Calculations on the Cr_Hf defect in monoclinic hafnium oxide (charge -1, spin 3/2, about C1 symmetry, nucleus: Hf with 7 O at 2.04 to 2.27 Å, 3.29 Å from the atom with the most spin) with r2SCAN on HSE06 geometries (remark: hardly checked against measurements for such a metal; the isotropic part lacks core polarization) yield an isotropic hyperfine coupling constant of ¹⁷⁷Hf of 4.03 MHz and a dipolar ¹⁷⁷Hf hyperfine coupling constant T (A∥ = a_iso + 2T) of 0.20 MHz.

With DD-PBE0 on HSE06 geometries, we obtain for Al on Hf's site in HfZrO4 (space group Pc) (polar orthorhombic phase, Hf and Zr in alternate (001) planes, charge 0, spin 1/2, about C1 symmetry, nucleus: Hf with 7 O at 2.01 to 2.44 Å, 2.44 Å from the atom with the most spin) (remark: a lower, rearranged state exists; the isotropic part lacks core polarization) an isotropic hyperfine coupling constant of ¹⁷⁷Hf of -10.1 MHz and a dipolar ¹⁷⁷Hf hyperfine coupling constant T (A∥ = a_iso + 2T) of -0.27 MHz.

With DD-PBE0 on HSE06 geometries, we obtain for the V_O defect in zircon-type hafnium silicate (charge +1, spin 1/2, about Cs symmetry, nucleus: Hf with 7 O at 2.06 to 2.22 Å, 3.12 Å from the atom with the most spin) (remark: this charge is never the stable one; the isotropic part lacks core polarization) an isotropic hyperfine coupling constant of ¹⁷⁷Hf of -6.89 MHz and a dipolar ¹⁷⁷Hf hyperfine coupling constant T (A∥ = a_iso + 2T) of 1.71 MHz.